First-principles data

* a-SiO2 with an OH site density of 4.1 sites/nm², reaction [C2F3O2]* + MoCl5 → Cl* + [C2F3O2]MoCl4 at a full inhibitor layer of CF3COOH (bound by CF3COOH + OH* → C2O2F3* + H2O; 3.4 per nm²), slab cell with a surface area of 1.45 nm²: rev-vdW-DF2//r²SCAN+rVV10 (remark: not checked against measurements; one patch of a glass that a learned potential made; the slab has a lower form) E_TS relative to the separated reactants 1.28 eV, E_a from the adsorbed state 1.76 eV, reaction energy with the products still adsorbed, referenced to the separated reactants 0.12 eV, reaction energy between isolated reactants and isolated products 0.17 eV